SbTe4 (#124)
functional: PBE
remark: doubtful
electronic density of states near the Fermi level (within about 0.2 eV): 0.358 states/eV per atom

HfN (P63/mmc)
functional: AM05
electronic density of states near the Fermi level (within about 0.2 eV): 0.255 states/eV per atom

MnCoNi6 (#123)
functional: r2SCAN
electronic density of states near the Fermi level (within about 0.2 eV): 0.872 states/eV per atom
spin polarization near the Fermi level: -62.93 %
largest single-site spin moment (m_max): 3.629 μB

MnFePtNi (Pmmm), +2.4% biaxial strain in the (010) plane
functional: LAK
electronic density of states near the Fermi level (within about 0.2 eV): 0.479 states/eV per atom
⟨v_F⟩: 4.785 10⁵ m/s
spin polarization near the Fermi level: -34.26 %
largest single-site spin moment (m_max): 3.872 μB

C15b ZrCu5
functional: PBE
electronic density of states near the Fermi level (within about 0.2 eV): 0.571 states/eV per atom

Sc4Te2Se (R-3m)
functional: WC
electronic density of states near the Fermi level (within about 0.2 eV): 0.984 states/eV per atom

Ti3MoN2 (#44)
functional: revTPSS
remark: doubtful: the average over energy may be far from the value at the Fermi level itself, and can even change the other way
electronic density of states near the Fermi level (within about 0.2 eV): 0.710 states/eV per atom

TiAgAl2 (#225)
functional: SCAN
electronic density of states near the Fermi level (within about 0.2 eV): 0.581 states/eV per atom
⟨v_F⟩: 4.439 10⁵ m/s
spin polarization near the Fermi level: 26.13 %
largest single-site spin moment (m_max): 1.070 μB

HfZr2Nb2N5 (#107)
functional: LDA
electronic density of states near the Fermi level (within about 0.2 eV): 0.345 states/eV per atom

Pb2Ru2O5 (#123)
functional: PBE
electronic density of states near the Fermi level (within about 0.2 eV): 0.775 states/eV per atom

CaHgH3 (R3c)
functional: PBEsol
electronic density of states near the Fermi level (within about 0.2 eV): 0.184 states/eV per atom

NbMoN2 (P63/mmc), +3% biaxial strain in the (0001) plane
functional: PBEsol
electronic density of states near the Fermi level (within about 0.2 eV): 0.373 states/eV per atom